Simulation summary

Li2Tl2STe3 in No. 5, -0.5% biaxial strain in the (001) plane by GW (G₀W₀@r²SCAN) => calculated band gap 1.54 eV
Cs2PbSeSO8 in No. 160 by TM => formation energy -1.55 eV per atom
Sn4Si3C in No. 156, +2.25% biaxial strain in the (0001) plane, other dimensions held by hybrid DFT (HSE06) (remark: without LO-TO splitting) => highest zone-center phonon 544 cm⁻¹
PoTeSe4 in No. 10 by DFT (LDA) => formation energy -0.02 eV per atom